{"compound": "Ge4Se3S", "system": "As substituting for S in a sheet, 1 in 4", "method": "PET-OMat-S (machine-learned potential)", "substitution energy [eV]": 1.14}
{"compound": "cubic BAs", "space_group": "F-43m", "system": "Se_As defect, 1 out of 16", "method": "PW91", "remark": "doubtful: it includes the strain energy of another functional's geometry", "substitution energy [eV]": 2.03}
{"compound": "Hf2GeSiO8", "space_group": "I-4", "system": "Zr_Hf defect (site 1 of 2), 1 out of 4", "method": "AM05", "remark": "doubtful: it includes the strain energy of another functional's geometry", "substitution energy [eV]": 0.29}
{"compound": "Li2Cu2SeTe", "space_group": "P4mm", "system": "Bi_Te defect, 1 out of 4", "method": "revTPSS", "remark": "doubtful: it includes the strain energy of another functional's geometry", "substitution energy [eV]": 1.29}